RPBE gives Cu self-diffusion along the Σ13 (510)[001] symmetric tilt grain boundary in fcc Cu (remark: the same calculation in r2SCAN missed its lab check; may depend on the cell's width) an activation energy in the easiest direction minus the bulk value of -1.33 eV.